{"compound": "monoclinic Te7S2", "space_group": "C2, monoclinic", "method": "HSE06 hybrid DFT", "calculated E_gap [eV]": 0.87}